Relaxed structures from a DFT study of the aqueous cleavage of the Si-N bond of Si(NH2)F2-NH2 (a cluster model of silicon nitride) by water (helped by H3PO4); 3 further explicit waters

They can include metastable forms and fragments. Learned potentials proposed many of the starting structures.

An intermediate (2 F, 15 H, 2 N, 8 O, 1 P and 1 Si atoms, singlet), relaxed in B3LYP-D4 in a continuum of water:
29
pbc="F F F"
N 3.385 0.31 -0.099
Si 1.738 0.308 -0.482
F 1.116 0.906 -1.876
F 1.813 -1.243 -1.185
N 1.531 2.121 0.219
O -1.476 2.152 -0.065
O -1.374 0.552 1.961
P 0.027 -0.162 2.037
O 0.998 0.473 2.957
O 0.515 -0.218 0.549
O -0.282 -1.635 2.464
O -2.106 0.346 -1.976
O -1.725 -2.954 0.792
O -0.777 -2.082 -1.618
H -2.657 -2.693 0.844
H 0.548 2.417 0.121
H 2.103 2.806 -0.285
H 1.77 2.202 1.213
H -1.731 1.529 -0.8
H -2.141 2.856 -0.063
H -1.463 1.233 1.207
H 3.984 -0.488 -0.288
H 3.872 1.068 0.369
H -3.051 0.128 -1.964
H -1.644 -0.517 -1.852
H -1.42 -2.667 -0.106
H -0.881 -2.16 1.819
H 0.181 -1.897 -1.524
H -0.855 -2.692 -2.368

An intermediate (2 F, 15 H, 2 N, 8 O, 1 P and 1 Si atoms, singlet), relaxed in B3LYP-D4 in a continuum of water:
29
pbc="F F F"
N -1.278 2.31 -0.289
Si -0.743 1.11 1.116
F -0.175 2.453 1.963
F -2.263 1.256 1.834
N -0.12 0.032 2.59
O 2.492 -0.919 1.127
O -1.234 -0.454 -2.447
P 0.276 -0.376 -2.979
O 0.897 -1.821 -2.661
O 0.259 -0.2 -4.457
O 1.015 0.672 -2.161
O 0.507 -2.372 -0.056
O -1.272 -0.306 0.228
O 0.869 0.954 0.3
H -0.49 2.812 -0.713
H -1.91 3.028 0.081
H -0.089 -0.97 2.378
H 0.814 0.295 2.92
H -1.776 1.846 -1.055
H 3.316 -0.935 0.617
H -0.748 0.142 3.393
H -1.296 -0.409 -1.45
H 1.923 -1.625 0.737
H -0.213 -1.711 0.108
H 0.143 -3.239 0.18
H -2.16 -0.598 0.484
H 0.807 -2.09 -1.704
H 1.547 0.3 0.666
H 0.903 0.819 -0.751
